Simulation summary

The initial uptake of tricarbonyl(trimethylenemethane)ruthenium after the inhibitor (dimethylamino)trimethylsilane (100 Pa; a full layer wherever it stays) on bare Ru(0001) versus α-cristobalite SiO2(101) with 4.9 Si-H per nm² (precursor at 10 Pa) was studied in transition-state theory on optB88-vdW//r²SCAN+rVV10 (no better than guessing on published processes) (remark: r2SCAN+rVV10 missed its lab check on sticking probabilities; first steps on ideal surfaces, not a film's selectivity; this approach missed its lab check on selectivity; uptake on H-terminated cristobalite may be too high; uptake on Ru(0001) is rough), where its log10 of the uptake rate on Ru(0001) over that on H-terminated cristobalite (150 °C) equals 4.7, its log10 of the uptake rate on Ru(0001) over that on H-terminated cristobalite (250 °C) equals 3.3 and its log10 of the uptake rate on Ru(0001) over that on H-terminated cristobalite (350 °C) equals 2.4.